DFT results

crystal, space group, lab value, method, remark, result
Ba2HfTiO6, P4mm, -, DFT-HSE06, -, calculated least direct gap 4.09 eV
hexagonal perovskite Ba5Ta4O15, -, "optical gap 3.97 eV (hexagonal layered perovskite, powder, 298 K, UV-vis diffuse reflectance)", DFT-HSE06, -, calculated least direct gap 4.58 eV; calculated band gap with spin-orbit coupling 4.46 eV
BaV2O6, Pbcn, -, DFT-HSE06, -, calculated least direct gap 3.47 eV
LiLuTe2, P3m1, -, DFT-HSE06, -, calculated least direct gap 3.13 eV
Ca2GeO4, Pnma, -, DFT-HSE06, -, calculated least direct gap 5.54 eV; calculated band gap with spin-orbit coupling 5.44 eV
Nd3GaO6, Cmc21, -, DFT-HSE06, 4f levels left out, calculated least direct gap 5.48 eV; calculated band gap with spin-orbit coupling 5.30 eV
NaNb3O8, Ibam, -, DFT-HSE06, -, calculated least direct gap 3.85 eV
CaGe(BO3)2, R-3, -, DFT-HSE06, -, calculated least direct gap 6.94 eV; calculated band gap with spin-orbit coupling 6.70 eV